Calculated properties

bare Cu(111), surface Cu atom (bonded to 9 Cu, and to O of the adsorbate; level with the adsorbate-free surface's top heavy atom; one of 6 alike) beside reacted HO2 (split into OH (on Cu) and O (on Cu)), coverage 1.14 per nm² / RPBE ΔSCF on r2SCAN+rVV10 geometries (remark: other products may be lower) / Cu 2p3/2 core-level binding energy relative to E_F (calibrated against one experimental peak): 932.43 eV / Cu 2p3/2 BE shift from the substrate signal: -0.38 eV